Formula  Symmetry  Case  Functional  Remark  Total spin magnetic moment of the cell [Bohr magnetons]
ZrTi₂Fe₃  P4/mmm, tetragonal  cobalt replacing iron (next to 6 Fe, 4 Ti and 4 Zr), 1 in 12  BEEF-vdW  doubtful  1.179